DFT results

crystal; space group; theory; result; observed
ThAu₂Be₂; I4/mmm; r²SCAN; "density ρ 12.30 g/cm3; E_compound − E_competing phases 118 meV atom⁻¹; cohesive energy 4.44 eV atom⁻¹; N(E_F) 0.71 per eV per atom"; -
AlAsO₄; P2/c; r²SCAN; "density ρ 5.22 g/cm3; E_compound − E_competing phases 33 meV atom⁻¹; cohesive energy 5.11 eV atom⁻¹"; AlAsO4 (trigonal, P3121): density = 3.359 g/cm³
Sc₂Fe₃Si₅; P4/mnc; r²SCAN; "density ρ 4.95 g/cm3; E_compound − E_competing phases -7 meV atom⁻¹; cohesive energy 5.09 eV atom⁻¹; N(E_F) 0.36 per eV per atom"; density = 4.82 g/cm³
PrPdSb; P6₃mc; r²SCAN; "density ρ 8.27 g/cm3; E_compound − E_competing phases 12 meV atom⁻¹; N(E_F) 0.22 per eV per atom"; -
SrRh₂Ga₂; Fddd; r²SCAN; "density ρ 7.06 g/cm3; E_compound − E_competing phases -54 meV atom⁻¹; cohesive energy 4.44 eV atom⁻¹; N(E_F) 0.02 per eV per atom"; -
CsAu₃Te₂; P3̄m1; r²SCAN; "density ρ 7.57 g/cm3; E_compound − E_competing phases 4 meV atom⁻¹; cohesive energy 3.03 eV atom⁻¹"; -
PbCl₂; Fm3̄m; r²SCAN; "density ρ 5.37 g/cm3; cohesive energy 3.18 eV atom⁻¹"; "PbCl2 (Pnma): cohesive energy = 2.74 eV per atom (heats of formation); PbCl2 (cotunnite, Pnma): density = 5.906 g/cm³ (X-ray)"
Ba₃Ge₂S; Cmmm; r²SCAN; "density ρ 4.79 g/cm3; E_compound − E_competing phases 51 meV atom⁻¹; cohesive energy 4.04 eV atom⁻¹; N(E_F) 0.27 per eV per atom"; -
K3Pt2H8; P4/mmm; r²SCAN+rVV10; "density ρ 4.30 g/cm3; E_compound − E_competing phases 183 meV atom⁻¹; cohesive energy 2.87 eV atom⁻¹; N(E_F) 0.04 per eV per atom"; -
Ra₂CuCd; R3m; r²SCAN; "density ρ 5.93 g/cm3; E_compound − E_competing phases 54 meV atom⁻¹; cohesive energy 2.06 eV atom⁻¹; N(E_F) 0.74 per eV per atom"; -
CaCN₂; P6₃/mmc; r²SCAN; "density ρ 2.30 g/cm3; E_compound − E_competing phases -450 meV atom⁻¹; cohesive energy 5.84 eV atom⁻¹"; CaCN2 (R-3m): density = 2.29 g/cm³ (given as specific gravity)
NaBi₃Te₂; P3̄m1; r²SCAN; "density ρ 7.46 g/cm3; E_compound − E_competing phases 89 meV atom⁻¹; cohesive energy 2.42 eV atom⁻¹"; -
DyTl₃; P4/mmm; r²SCAN; "density ρ 11.60 g/cm3; N(E_F) 0.708 per eV per atom"; -
A15 Zr3Sn; Pm-3n; r²SCAN; "density ρ 7.27 g/cm3; N(E_F) 1.033 per eV per atom"; -
Ca₂Ag₂I; R3̄m; r²SCAN+rVV10; "density ρ 4.74 g/cm3; E_compound − E_competing phases 85 meV atom⁻¹; cohesive energy 3.10 eV atom⁻¹; N(E_F) 0.49 per eV per atom"; -
La₂Hg₂Cd₁₂Zn₃; C2/m; r²SCAN; "density ρ 9.01 g/cm3; E_compound − E_competing phases 36 meV atom⁻¹"; -